{"formula": "Bi at the Σ7 twist grain boundary on the (111) plane of fcc Cu", "case": "one impurity atom per 1.16 nm²", "xc": "r2SCAN meta-GGA", "remark": "not checked against measurements", "surface binding energy of the solute relative to a substitutional site in bulk Cu, negative for binding, at the most stable site on either fracture surface [eV]": -2.78}